Computed values

We ran DFT-r2SCAN on SOF2 in P21/c, #14 and found that its distance of the first peak above the first inflection is 0.6 eV.

When Ni8Ge3O12(AsO4) in Pm is calculated with DFT-r2SCAN, the energy of formation is -1.4 eV per atom.